Within TM, ordered Sn0.5Ge0.5Se (C2/m) (+1% uniaxial strain along [0001]) is found to have an energy relative to the unstrained cell of 0.415 meV/atom and a uniaxial stress, positive in tension of 0.549 GPa.
cubic perovskite BaTiO3 (-1.6% biaxial strain in the (001) plane) was studied in GGA-PBEsol, where its energy relative to the unstrained cell equals 7.607 meV/atom and its mean in-plane stress, positive in tension equals -6.109 GPa.
Within GGA-PBEsol, Sn4Si9C (Cm) (+1.6% uniaxial strain along [001], other dimensions held) is found to have an energy relative to the unstrained cell of 2.683 meV/atom and a uniaxial stress, positive in tension of 2.485 GPa.
Fe2Si (P-3m1) (+0.8% uniaxial strain along [0001]) was studied in SevenNet-l3i5 (machine-learned potential), where its energy relative to the unstrained cell equals 0.682 meV/atom and its uniaxial stress, positive in tension equals 2.477 GPa.
Within PET-OMat-S (machine-learned potential), Ag2InBi3 (Amm2) (+1.5% biaxial strain in the (001) plane, other dimensions held) (remark: doubtful: it relaxed to a cell whose proportions differ from the given one's by over 8%) is found to have an energy relative to the unstrained cell of 4.870 meV/atom and a mean in-plane stress, positive in tension of 1.767 GPa.
Within CHGNet 0.3.0+D3(BJ) (machine-learned potential), Zn4AlGaO7 (P63/mmc) (+3% biaxial strain in the (0001) plane, other dimensions held) is found to have an energy relative to the unstrained cell of 22.11 meV/atom and a mean in-plane stress, positive in tension of 9.758 GPa.
BeZnSeTe (Pmm2) (-2% biaxial strain in the (010) plane) was studied in GGA-PBEsol, where its energy relative to the unstrained cell equals 7.118 meV/atom and its mean in-plane stress, positive in tension equals -2.608 GPa.
Sc3SnO2 (P63/mmc) (+0.75% shear strain between [0001] and [1-100]) was studied in MACE-MPA-0 (machine-learned potential), where its energy relative to the unstrained cell equals 0.160 meV/atom and its shear stress equals 0.440 GPa.
Within PET-OMAD-S (machine-learned potential), TiNb3CN3 (P3m1) (+0.8% biaxial strain in the (0001) plane) is found to have an energy relative to the unstrained cell of 1.026 meV/atom and a mean in-plane stress, positive in tension of 2.054 GPa.
Within r²SCAN, Ti4Mn3Rh (P4/mmm) (-4.5% uniaxial strain along [110]) (remark: doubtful) is found to have an energy relative to the unstrained cell of 17.09 meV/atom.
TiMoMn4 (F-43m) (+1.6% biaxial strain in the (001) plane, other dimensions held) was studied in MACE-MPA-0 (machine-learned potential), where its energy relative to the unstrained cell equals 8.062 meV/atom and its mean in-plane stress, positive in tension equals 6.170 GPa.
Cu2CdSiSe2Te2 (Fmm2) (-2.25% biaxial strain in the (100) plane) was studied in r²SCAN, where its energy relative to the unstrained cell equals 8.457 meV/atom and its mean in-plane stress, positive in tension equals -2.362 GPa.